First-principles data

Within r2SCAN, against HSE06's band edges, Ag on Ba's site in BaSiS3 (Pnma) is found to have an ionisation energy of the Ag acceptor (E_A − E_VBM) of 0.84 eV and a depth ΔE of the deepest defect level from the closer of E_c and E_v of 0.84 eV.